Computed values

At the PBEsol level, Ag₃Al (I4/mmm) shows a theoretical band gap of 0.00 eV.
At the HSE06 level, K₃NaFeCl₆ (R3̄m) shows a theoretical band gap of 3.75 eV.
At the PBE+D3 level, ordered Ga₀.₅Al₀.₅N (P3m1) shows a theoretical band gap of 2.76 eV.
At the PBE level, ordered Mg₀.₅Zn₀.₅O (R3̄m) shows a theoretical band gap of 2.44 eV. In the lab, Mg0.5Zn0.5O (alloy) shows a band gap of 4.5 eV (film).
According to LAK, ScRh₆C₂Se₂ (Pm) has a theoretical band gap of 0.00 eV.
At the HSE06 level, Sc₂In₃AlN₆ (Pm) (+2% [100] uniaxial strain, lateral dimensions fixed) shows a theoretical band gap of 2.67 eV.
According to PBE, Zr2GeSiO8 (I-4) has a theoretical band gap of 3.97 eV.
According to PW91, a 2D form of InSbTe₃ has a theoretical band gap of 0.00 eV.
At the PBEsol level, Ti₆AlSb (P6̄m2) (under 7.5 GPa) shows a theoretical band gap of 0.00 eV.
According to SCAN, tetragonal cesium superoxide (I4/mmm) (-1% equibiaxial strain in (001)) has a theoretical band gap of 0.00 eV.
At the PBEsol level, TiPt₃Si₄ (Pm) (+3% equibiaxial strain in (001)) shows a theoretical band gap of 0.00 eV.
According to PBE, alpha-titanium (P6₃/mmc) (-2.4% equibiaxial strain in (101̄0)) has a theoretical band gap of 0.00 eV. As measured, unstrained Ti (P63/mmc) has a band gap of 0 eV (a metal, no gap).
According to HSE03, LiScCu₂O₄ (P4/mmm) has a theoretical band gap of 0.00 eV.
At the WC level, In2Ga2As3P (P3m1) (+3% biaxial strain in the (10-10) plane) shows a theoretical band gap of 0.00 eV.
At the optB88-vdW+U level, Ba₂PbTiO₆ (P4mm) shows a theoretical band gap of 0.72 eV.
At the AM05 level, Sr₂ZrPbO₆ (P4/mmm) shows a theoretical band gap of 0.75 eV.
According to LDA, Rb3BrI2 (P4/mmm) (on the lattice of Cs3BrI2) has a theoretical band gap of 2.95 eV.
At the PBE level, TlRbH2 (P4/mmm) (on the lattice of CsRbH2) shows a theoretical band gap of 0.97 eV.
According to HSEsol, ordered Al₀.₅In₀.₅As₀.₅Sb₀.₅ (Pmm2) (lattice parameters set to AlInPSb values) has a theoretical band gap of 0.95 eV.
According to PBE, Fe2MnAlO6 (P4/mmm) (at 8 GPa) has a theoretical band gap of 0.00 eV.
At the GW (G0W0@PBE) level, BaTiO₃ (barium titanium oxide) (Amm2) (+2.4% equibiaxial strain in (001)) shows a theoretical band gap of 3.77 eV. Measurements on unstrained BaTiO3 (tetragonal, P4mm) find a band gap of 3.26 eV (298 K).
At the PBE level, Cu2Sc3GaO8 (R-3m) (+3% biaxial strain in the (11-20) plane) shows a theoretical band gap of 0.00 eV.
According to PBEsol, CrMoN₂ (P3̄m1) (+0.75% axial strain in the [11̄00] direction) has a theoretical band gap of 0.00 eV.
According to LDA, MnPtAgGe (F4̄3m) (lattice parameters set to MnCoAgGe values) has a theoretical band gap of 0.00 eV.
At the HSE06@PBE level, Sr₃ReH₇ (P6₃/mmc) (-3% axial strain in the [0001] direction) shows a theoretical band gap of 1.84 eV.
At the PBE0 level, ordered Hg₀.₅Cd₀.₅Se (P3m1) (lattice parameters set to HgZnSe₂ values) shows a theoretical band gap of 1.53 eV.
According to PBEsol, ZrNF (zirconium nitride fluoride) (P4₂/mmc) has a theoretical band gap of 0.00 eV.
According to PBE, Na2Al2SiSb (P4mm) (on the lattice of Na2Al2SiGe) has a theoretical band gap of 0.00 eV.
According to PBE, RuCoPtSi₆ (Imm2) (biaxially strained by +1% in the (100) plane, cell otherwise fixed) has a theoretical band gap of 0.00 eV.
According to r²SCAN+D3(BJ)-ATM, SbScSe₂Te (R3m) (lattice parameters set to SbGaSe₂Te values) has a theoretical band gap of 0.53 eV.
At the HSE06@PBE level, Rb3Au3Sb2 (R-3m) (-1.5% uniaxial strain along [0001]) shows a theoretical band gap of 1.63 eV.
At the PBE0@PBE level, ordered In₁.₅Ga₀.₅O₃ (R3) shows a theoretical band gap of 3.33 eV.